Calculated properties

- monoclinic NiAu$_6$Fe$_2$ (space group No. 12): DFT (PBEsol) ρ$_{calc}$ 16.37 g/cc, mean NN distance 2.688 Å, lattice parameter a 8.788 Å, cell length b 3.893 Å, cell length c 8.423 Å, conventional unit cell angle β 107.8 °
- tetragonal CuLaSb$_2$O$_7$Cl (space group No. 123): DFT (r2SCAN) ρ$_{calc}$ 5.572 g/cc, mean NN distance 2.057 Å, lattice parameter a 3.879 Å, cell length c 11.76 Å, average distance from the Sb site to its 6 nearest neighbors 2.011 Å
- trigonal AlInPbF$_6$ (space group No. 149): DFT (r2SCAN) ρ$_{calc}$ 4.861 g/cc, mean NN distance 1.996 Å, lattice parameter a 5.915 Å, cell length c 5.221 Å, average distance from the Pb site to its 6 nearest neighbors 2.453 Å
- SrHOCl (space group C2/m): DFT (r2SCAN) ρ$_{calc}$ 3.109 g/cc, mean NN distance 1.818 Å, lattice parameter a 10.25 Å, cell length b 4.220 Å, cell length c 7.154 Å, conventional unit cell angle β 104.8 °
- tetragonal PbCo$_2$Mn$_4$Si (space group No. 115): DFT (PBEsol) (remark: doubtful) ρ$_{calc}$ 9.674 g/cc, mean NN distance 2.476 Å, lattice parameter a 3.866 Å, cell length c 6.581 Å, average distance from the Pb site to its 8 nearest neighbors 2.676 Å
- GeOTe (space group P21/m): rev-vdW-DF2 ρ$_{calc}$ 5.453 g/cc, mean NN distance 2.241 Å, lattice parameter a 5.982 Å, cell length b 3.516 Å, cell length c 6.622 Å, conventional unit cell angle β 109.0 °
- cubic NbZrF$_6$ (space group No. 225): DFT (r2SCAN) ρ$_{calc}$ 3.447 g/cc, lattice parameter a 8.313 Å
- rhombohedral In$_2$ScKBr$_6$ (space group No. 146), R3 chemical order, 80% hetero-pairs: hybrid DFT (HSE06) ρ$_{calc}$ 3.527 g/cc, mean NN distance 2.846 Å, lattice parameter a 7.985 Å, cell length c 40.57 Å
- tetragonal BaSe$_2$Te (space group No. 113): hybrid DFT (HSE06) ρ$_{calc}$ 5.845 g/cc, mean NN distance 2.779 Å, lattice parameter a 7.549 Å, cell length c 4.217 Å, average distance from the Te site to its 2 nearest neighbors 2.559 Å
- Li6Si (space group R-3m): DFT (r2SCAN) ρ$_{calc}$ 0.994 g/cc, mean NN distance 2.526 Å, lattice parameter a 4.469 Å, cell length c 20.21 Å, mean first-shell distance at the Li site 2.939 Å
- cubic perovskite NiKF$_3$, +0.75% biaxial strain parallel to (001): DFT (r2SCAN) ρ$_{calc}$ 3.991 g/cc, mean NN distance 2.166 Å, shortest K–X distance (X in the first shell) 2.829 Å, longest K–neighbour distance in the first coordination sphere 2.845 Å, lattice strain perpendicular to the (001) planes -0.411 %; vs lab value: unstrained NiKF3 (perovskite, Pm-3m): density 3.978 g/cm³ (298 K, X-ray density, X-ray powder diffraction)
- monoclinic GaMgF$_5$ (space group No. 15): DFT (r2SCAN) ρ$_{calc}$ 3.835 g/cc, mean NN distance 1.880 Å, lattice parameter a 8.344 Å, cell length b 6.006 Å, cell length c 7.280 Å, conventional unit cell angle β 116.2 °